{"formula": "free-standing (111) slab of monoclinic (P21/c) ZrO2 with 6 cation layers", "case": "unpassivated, 1 Ge on Zr sites per 49 Å² surface cell, dopants in the central layers", "xc": "PBEsol on r2SCAN+rVV10 geometries", "remark": "not checked against measurements", "Ge dopant formation energy with rutile GeO2 as source and monoclinic ZrO2 as sink [eV per Ge]": 1.035, "absolute value of the change in the vacuum potential jump on dopant incorporation [eV]": 0.19}